DFT results

Formula & Symmetry & Method & Remark & E$_{mix}$ (ref. NaLiNb$_{2}$O$_{6}$ and NaLiTa$_{2}$O$_{6}$, both R3) [meV atom⁻¹] \\
\hline
rhombohedral NaLiTaNbO$_{6}$ & R3, rhombohedral & MACE-MPA-0 (machine-learned potential) & doubtful: the cell and its end members may not have kept one structure & -3.466 \\